Formula & Space group & Case & Theory & Remark & Result \\
\hline
rhombohedral GeSb₂Se₄ & R3m & sheet, 1 monolayer & rev-vdW-DF2 & doubtful & ionization energy 5.04 eV \\
trigonal W₂SSe₃ & P3m1 & neutral sulfur vacancy, 24-atom supercell, referenced to the pure elements & PBE+D3(BJ) & - & formation energy 3.79 eV \\
Ba2Sr2MoRuO8 & Amm2 & - & LDA & - & formation energy -2.73 eV/atom \\
trigonal platinum ditelluride (PtTe₂) & P3̄m1 & (112̄0) facet, film thickness 6.1 Å & PBE & - & mean distance to the nearest neighbour 2.642 Å; distance between the film's outermost nuclei 3.875 Å; shortest distance between two atoms 2.613 Å \\
PdNiGe2 & Pmn21 & (100) surface, 7.0 Å film & PET-OMat-S (machine-learned potential) & - & surface energy 1.10 J/m2 \\
LiCuPO4 & P-1 & - & mBJ & - & largest spin moment on one atom 0.835 μB \\
rhombohedral LaGaO3 & R-3c & (11-20) surface, 8.3 Å film & MACE-MPA-0+D3(BJ) (machine-learned potential) & - & surface energy 1.35 J/m2 \\
orthorhombic K₃B₂Ta₂NbO₁₂ & Amm2 & - & MACE-MPA-0 (machine-learned potential) & - & highest zone-centre vibration of the computed cell 1279 cm⁻¹; energy of mixing from K3B2Ta3O12 and K3B2Nb3O12 in the P-62m structure 0.464 meV/atom \\
monoclinic Mo₂ReS₅Se & Cm & sheet, 1 monolayer & optB88-vdW & - & density of states within about 0.2 eV of the Fermi level 0.477 states/eV per atom \\
LiCuO & I4/mmm & (110) surface, 12.0 Å film & PBE+D3 & doubtful: it includes the strain energy of another functional's geometry & surface energy 0.75 J/m2 \\
rhombohedral Sn₅Si₂Ge₃ & R3m & - & PBEsol & - & density 5.147 g/cm³; mean distance to the nearest neighbour 2.571 Å; lattice constant a 4.267 Å; lattice constant c 53.27 Å; mean distance from Ge to its 4 nearest neighbours 2.563 Å; mean distance from Si to its 4 nearest neighbours 2.559 Å \\
Mo₂WSeS₅ & - & sheet & PBE & doubtful & ionization energy 5.55 eV \\